Within GGA-PBEsol, the (110) facet of Cu2GaTi3 (P4/mmm) (slab thickness = 3.9 Å) is found to have a work function of 3.95 eV.
A (010) slab of InPt5 (≈12 Å thick, Pt → Cu substitution at the outermost Pt sites) was studied in GGA-PBEsol, where its work function equals 4.20 eV.
The (101) surface of PtAu4Cu5 (P4/mmm) (11.0 Å film) was studied in DFT-LDA, where its work function equals 5.00 eV.
The (001) facet of NSc2Sn2Ti2 (I4/mmm) (slab thickness = 22.1 Å) was studied in DFT-LDA, where its work function equals 3.81 eV.
Within GGA-PBEsol, the (110) facet of CoRhSnTi (F-43m) (slab thickness = 6.5 Å) (remark: not the ground state) is found to have a work function of 4.42 eV.
Within GGA-PBEsol, the (110) facet of Rh3Ru (P4/mmm) (slab thickness = 5.7 Å) is found to have a work function of 5.04 eV.
Within BLYP, the (001) facet of AgLaZn2 (Pnma) (slab thickness = 15.3 Å) is found to have a work function of 1.81 eV.
Within r2SCAN meta-GGA, the (100) facet of Ge2NSc2Y2 (I4/mmm) (slab thickness = 4.3 Å) is found to have a work function of 2.75 eV.